dipotassium trisulfide (K2S3) [Cmc21, no. 36] by r²SCAN -> modulus of rigidity 11 GPa, Young's modulus of elasticity 27 GPa
ZnNiCa [P-62m, no. 189] by r²SCAN -> modulus of rigidity 29 GPa, Young's modulus of elasticity 76 GPa